{"formula": "BST50", "sg": "Pmm2", "xc": "DFT-r2SCAN", "ε(0)": 101.9, "measured": "Ba0.5Sr0.5TiO3 (alloy, Pm-3m): static permittivity 1164 (ceramic, 298 K)"}
{"formula": "HgGeSe3", "sg": "C222", "xc": "r2SCAN+rVV10", "electron density-of-states effective mass [m0]": 0.14, "electron effective mass in the lightest direction [m0]": 0.12, "m*e along the heaviest axis [m0]": 0.19, "interband spacing to the next-higher band at the electron band edge [eV]": 1.12, "hole DOS mass [m0]": 1.78, "mh* along the lightest direction [m0]": 0.47}
{"formula": "cadmium polonide", "sg": "F-43m", "xc": "DFT-r2SCAN", "formation enthalpy [eV/atom]": -0.37}
{"formula": "NaZr2CO2", "sg": "P-3m1", "xc": "DFT-r2SCAN", "cell volume per atom [A^3/atom]": 12.6}
{"formula": "CsSrAu2Sb2", "sg": "P-3m1", "xc": "r2SCAN+rVV10", "net magnetization [μB/atom]": 0.00}
{"formula": "Ti2TcH2", "sg": "I4/mmm", "xc": "DFT-PBEsol", "cell volume per atom [A^3/atom]": 10.0}
{"formula": "Li4BaAl", "sg": "Cmcm", "xc": "DFT-r2SCAN", "cell volume per atom [A^3/atom]": 27.0}
{"formula": "MgMnSeS", "sg": "P4/nmm", "xc": "DFT-r2SCAN", "formation enthalpy [eV/atom]": -1.27}
{"formula": "Li2MgPt4Zn", "sg": "P-6m2", "xc": "DFT-r2SCAN", "net magnetization [μB/atom]": 0.00}
{"formula": "α-palladium(II) chloride", "case": "temperature: 600", "xc": "scattering in proportion to the density of states in r2SCAN with spin-orbit coupling", "undoped Seebeck coefficient at 600 K (scattering rate proportional to the DOS) [μV/K]": 554}
{"formula": "tritin tetroxide", "sg": "P2_1/c", "xc": "DFT-r2SCAN", "cell volume per atom [A^3/atom]": 16.8}
{"formula": "KNbMoN4", "sg": "I-4", "xc": "DFT-r2SCAN", "formation enthalpy [eV/atom]": -0.68}
{"formula": "Rb3NbS4", "sg": "I-43m", "xc": "r2SCAN+D3", "cell volume per atom [A^3/atom]": 31.8}
{"formula": "IrSbTe", "sg": "P213", "xc": "r2SCAN+rVV10", "frequency of the lowest Γ-point optical mode [cm^-1]": 96, "maximum phonon frequency ω_max at Γ (with NAC) [cm^-1]": 223, "average frequency ω_avg of the polar lattice vibrations [cm^-1]": 158}
{"formula": "Ac2GeI2", "sg": "R-3m", "xc": "r2SCAN+D4", "net magnetization [μB/atom]": 0.00}
{"formula": "sodium alanate", "sg": "Cmc2_1", "xc": "DFT-r2SCAN", "density ρ [g/cm^3]": 1.46, "energy above the lowest-energy combination of other phases [meV/atom]": 19, "E_coh [eV/atom]": 2.52, "measured": "NaAlH4 (phase not stated): density 1.28 g/cm³ (experimental density, tetragonal)"}